First-principles data

1. Sc2Pt2In (P4/mbm): r²SCAN ΔE_f -1.1 eV/atom
2. AcCsI6K2 (No. 146): r2SCAN+rVV10 ΔE_f -1.7 eV/atom
3. CuSiY (No. 187): r²SCAN unscreened free-carrier plasma energy ħω_p 4.34 eV, lowest bare plasma energy over all polarisations 3.59 eV, lowest plasmon energy ħω_pl 15.01 eV, LSPR quality factor −ε′/ε″ (λ = 633 nm) 0.87, percentage of solar radiation absorbed by an opaque slab 44 %, daylight transmittance of a 10 nm film 56 %
4. δ-Gd2O7Si2 (No. 62): r²SCAN electron occupation of the 5d subshell per gadolinium atom 1.1, band center ε_5d − E_VBM of occupied Gd states -2.72 eV, electron occupation of the 4f subshell per gadolinium atom 7.1, band center ε_4f − E_VBM of occupied Gd states -2.11 eV, electron occupation of the 3p subshell per silicon atom 0.9, band center ε_3p − E_VBM of occupied Si states -3.81 eV
5. AgBiCuF6 (C2/c): r2SCAN shifted to the HSE06 gap principal refractive index at 589 nm (axis inclined 22° to c) 1.65, b-axis refractive index at 589 nm 1.72, RI at 589 nm (vibration direction 22° from a) 1.76
6. SrFe2I8 (C2/m): r2SCAN+U+rVV10 magnetic moment 0.0 Bohr magnetons per atom
7. Ag3Cl8MnNa3 (No. 166): r2SCAN+U V/N 23 Å³/atom
8. In4Mg4Sr3 (No. 71): r²SCAN reflectance at 450 nm 65 %, reflectance at 550 nm 66 %, reflectance at 633 nm 59 %, reflectance at 650 nm 58 %
9. BiF6Zn (No. 163): r²SCAN bulk modulus B_0 26 GPa
10. B2HfO6Tl2 (No. 166): HSE calculated bandgap 4.8 eV
11. CaPd12Sn3 (No. 123): r²SCAN unscreened free-carrier plasma energy ħω_p 2.61 eV, lowest bare plasma energy over all polarisations 2.27 eV, LSPR quality factor −ε′/ε″ (λ = 633 nm) 0.25, percentage of solar radiation absorbed by an opaque slab 37 %, daylight transmittance of a 10 nm film 18 %, hyperbolic window width 0.00 eV
12. Ag2Au4In3 (C2/m): r²SCAN DOS at the Fermi level (SOC included) 0.27 per eV per atom
13. Br6CrK2Na (No. 14): r2SCAN+U+rVV10 V/N 29 Å³/atom
14. MgSi2Th (No. 141): r²SCAN Th-site V_zz -6.58 ×10²¹ V/m², η of the EFG at Th 0.96, abs(C_Q) for Th 495 MHz, highest pure quadrupole resonance frequency of thorium 132 MHz, Mg-site V_zz 0.28 ×10²¹ V/m², η of the EFG at Mg 0.29
15. CaCu10Mg (No. 47): r²SCAN hyperbolic window width 0.00 eV, mean imaginary part of the interband dielectric function from 800 to 2500 nm 33
16. AuSr5Zn2 (No. 140): r²SCAN calculated bandgap 0.0 eV
17. Mg5SbY6 (No. 65): r²SCAN DOS at the Fermi level (SOC included) 0.78 per eV per atom
18. La4Al6O15 (C2/c): r²SCAN shear modulus G 32.6 GPa, E 87.0 GPa, Poisson's ratio (μ) 0.33, crystallographic density D_x 4.71 g/cm^3, bulk modulus B 82.8 GPa, A^U 0.92
19. CoNi14V (No. 38): r2SCAN + spin-orbit coupling magnetocrystalline anisotropy constant 0.076 MJ/m³, magnetic anisotropy ΔE 0.0058 meV per magnetic atom, spin magnetization 0.63 T
20. C16H24Br2O8 (No. 2): r2SCAN+rVV10 average volume of carbon atoms by Bader partitioning 8.3 Å^3, average volume of hydrogen atoms by Bader partitioning 5.9 Å^3, average volume of oxygen atoms by Bader partitioning 15.8 Å^3, average volume of bromine atoms by Bader partitioning 32.7 Å^3
21. AgLaSc2 (No. 123): r²SCAN ρλ figure of merit along the worst transport axis 45.4 ×10⁻¹⁶ Ω m²
22. N4Sm2U (No. 55): r²SCAN (remark: 4f levels left out) calculated minimum direct band gap 1.69 eV, calculated E_g^SOC 1.07 eV, calculated minimum direct band gap with spin-orbit coupling 1.28 eV
23. CaCu3S3 (No. 148): r²SCAN Cu–S nearest-neighbor distance 2.30 Å, Ca–S nearest-neighbor distance 2.82 Å
24. AsBrCdZn (No. 160): r2SCAN+rVV10 optical dielectric constant (real part, 633 nm) 9.7, Im(ε) at 633 nm 1.6